Compound & System & Method & Remark & Result \\
\hline
amorphous Ga2O3 & Ga atom (neighbours O at 1.86, 1.87, 1.95 and 2.17 Å; H at 1.57 Å; nearest metal Ga at 2.85 Å; 1.58 Å from the defect) at interstitial H (charge -1; as H on metal; nearest metals Ga at 1.6 Å, Ga at 2.8 Å, Ga at 2.9 Å, Ga at 3.0 Å and Ga at 3.2 Å) & LAK on r2SCAN geometries & such values missed their lab check; a learned potential made the glass; usually not the lowest form at this charge & C_Q (e²qQ/h) of ⁷¹Ga -20.7 MHz; EFG asymmetry parameter η 0.83 \\
amorphous 2:3:1 indium-gallium-zinc oxide & Ga atom (bonded to 4 O; 3.37 Å from the defect) at an O vacancy holding one H (charge -1; as H on metal; the missing O was bonded to 1 In, 2 Ga and 1 Zn; nearest metals Zn at 1.5 Å, Ga at 1.8 Å, Ga at 2.1 Å, Zn at 2.6 Å and In at 3.6 Å) & LAK on r2SCAN geometries & such values missed their lab check; a learned potential made the glass; metals trap two of the electrons, and in HSE06 such forms are almost never as stable as charge +1 & C_Q (e²qQ/h) of ⁷¹Ga -14.4 MHz \\
melt-quenched amorphous InGaZnO₄ (quench rate 3 K/ps) & Ga atom (bonded to 4 O; 3.56 Å from the defect) at an O vacancy holding two H (charge +2; as one H on metal and a hydroxyl; the missing O was bonded to 2 In and 1 Zn; nearest metals In at 2.1 Å, Zn at 2.1 Å, In at 2.2 Å, Ga at 2.9 Å and Zn at 3.4 Å) & LAK on r2SCAN geometries & such values missed their lab check; a learned potential made the glass & C_Q (e²qQ/h) of ⁷¹Ga 20.7 MHz \\
amorphous In-Ga-Zn oxide (In:Ga:Zn = 1:3:6) & Ga atom (bonded to 4 O; 3.18 Å from the defect) at interstitial H (charge +1; as a hydroxyl; nearest metals Ga at 2.4 Å, Zn at 2.4 Å, Zn at 2.6 Å, Ga at 3.2 Å and Zn at 3.4 Å) & r²SCAN & such values missed their lab check; a learned potential made the glass & C_Q (e²qQ/h) of ⁷¹Ga 13.7 MHz; EFG asymmetry parameter η 0.28 \\
amorphous In-Ga mixed oxide with a molar In-to-Ga ratio of 3:1 & Ga atom (bonded to 4 O; 3.76 Å from the defect) at an O vacancy (charge 0; the missing O was bonded to 3 In; nearest metals In at 1.8 Å, In at 2.2 Å, In at 2.3 Å, In at 2.8 Å and Ga at 3.8 Å) & r²SCAN & such values missed their lab check; a learned potential made the glass & C_Q (e²qQ/h) of ⁷¹Ga 20.0 MHz; EFG asymmetry parameter η 0.20 \\
amorphous 4:1:1 indium-gallium-zinc oxide & Ga atom (bonded to 4 O; 3.09 Å from the defect) at interstitial H (charge -1; as H on metal; nearest metals Zn at 1.7 Å, Ga at 1.7 Å, Zn at 2.3 Å, Zn at 2.7 Å and Ga at 3.1 Å) & r²SCAN & such values missed their lab check; a learned potential made the glass; usually not the lowest form at this charge & C_Q (e²qQ/h) of ⁷¹Ga 14.2 MHz; EFG asymmetry parameter η 0.46 \\
amorphous In-Ga-Zn oxide (In:Ga:Zn = 4:2:3) & Ga atom (bonded to 4 O; 2.62 Å from the defect) at interstitial H (charge +1; as a hydroxyl; nearest metals Zn at 2.4 Å, Zn at 2.5 Å, Ga at 2.6 Å, In at 2.7 Å and In at 2.8 Å) & LAK on r2SCAN geometries & such values missed their lab check; a learned potential made the glass & C_Q (e²qQ/h) of ⁷¹Ga 9.7 MHz \\
amorphous In-Ga mixed oxide with a molar In-to-Ga ratio of 1:1 & Ga atom (bonded to 4 O; 3.90 Å from the defect) at an O vacancy holding two H (charge 0; as two H on metals; the missing O was bonded to 2 In and 1 Ga; nearest metals Ga at 1.9 Å, In at 2.1 Å, In at 2.2 Å, Ga at 3.6 Å and In at 3.7 Å) & r²SCAN & such values missed their lab check; a learned potential made the glass & C_Q (e²qQ/h) of ⁷¹Ga 25.7 MHz; EFG asymmetry parameter η 0.21 \\
amorphous 1:4:1 indium-gallium-zinc oxide & Ga atom (with a share of the trapped electrons; neighbours O at 1.94, 2.01, 2.06 and 2.10 Å; nearest metal Ga at 2.44 Å; 1.48 Å from the defect) at an O vacancy holding one H (charge -1; as H on metal; the missing O was bonded to 3 Ga; nearest metals Ga at 1.5 Å, Ga at 1.6 Å, Ga at 2.1 Å, Ga at 2.7 Å and Ga at 3.4 Å) & HSE06 on r2SCAN geometries & such values missed their lab check; a learned potential made the glass; metals trap two of the electrons, and in HSE06 such forms are almost never as stable as charge +1 & C_Q (e²qQ/h) of ⁷¹Ga -16.3 MHz; EFG asymmetry parameter η 0.08 \\
amorphous In-Ga-Zn oxide (In:Ga:Zn = 1:2:1) & Ga atom (with a share of the trapped electrons; neighbours O at 1.87, 1.87 and 1.91 Å; nearest metal In at 2.67 Å; 1.76 Å from the defect) at an O vacancy (charge 0; the missing O was bonded to 1 In, 2 Ga and 1 Zn; nearest metals In at 1.4 Å, Ga at 1.8 Å, Zn at 2.5 Å, Ga at 2.5 Å and Ga at 3.5 Å) & HSE06 on r2SCAN geometries & such values missed their lab check; a learned potential made the glass & C_Q (e²qQ/h) of ⁷¹Ga 13.9 MHz; EFG asymmetry parameter η 0.67 \\
amorphous 2:1:1 indium-gallium-zinc oxide & Ga atom (bonded to 4 O at 1.83 to 1.89 Å) (the 3rd highest in coupling of 3 such), defect-free, melt-quenched sample 6 & r²SCAN & such values missed their lab check; a learned potential made the glass & C_Q (e²qQ/h) of ⁷¹Ga 9.8 MHz; EFG asymmetry parameter η 0.52 \\
amorphous 1:3:2 indium-gallium-zinc oxide & Ga atom (bonded to 4 O at 1.80 to 1.89 Å) (the 4th highest in coupling of 4 such), defect-free, melt-quenched sample 4 & r2SCAN with semicore states & such values missed their lab check; a learned potential made the glass & C_Q (e²qQ/h) of ⁷¹Ga -22.1 MHz \\